DFT results

With PET-OMAD-S (machine-learned potential), we obtain for In2B2P3As (#115) an elastic constant C44 of 20.83 GPa, a Poisson's ratio (Hill average) of 0.383, a Vickers hardness (empirical estimate) of 3.704 GPa, a longitudinal speed of sound in a polycrystal of 5.162 km/s, a transverse speed of sound in a polycrystal of 2.251 km/s and an elastic Debye temperature of 288.9 K.

With SCAN+rVV10, we obtain for TiSTe (#186) a volume of 23.5 Å³/atom.

Calculations on Co2SbAsSe2 (#4) (with the lattice vectors of Co2SbAsS2) with PBEsol yield a lowest optical phonon at the zone centre (negative if imaginary) of 115.1 cm⁻¹.

Calculations on Cs2Rb4OTe2 (#12) with r2SCAN yield a static dielectric constant of 9.6.